Simulation summary

wurtzite AlN (P63mc), Be on Al's site next to C on N's site, charge -1, spin 1/2, about C3v symmetry, nucleus: Al with 4 N at 1.88 to 1.90 Å, 4.32 Å from the atom with the most spin, mean of 6 alike
functional: DD-PBE0 on HSE06 geometries
remark: the isotropic part lacks core polarization
²⁷Al Fermi contact coupling A_iso: 1.04 MHz
b(²⁷Al) = (A_∥ − A_iso)/2: 0.33 MHz

alpha-Al2O3 (No. 167), carbon substitutional on aluminum next to a silicon substitutional on aluminum, charge -1, spin 1/2, about C1 symmetry, nucleus: Al with 6 O at 1.83 to 2.10 Å, 3.13 Å from the atom with the most spin
functional: DD-PBE0 on HSE06 geometries
remark: the isotropic part lacks core polarization
²⁷Al Fermi contact coupling A_iso: 12.4 MHz
b(²⁷Al) = (A_∥ − A_iso)/2: 1.45 MHz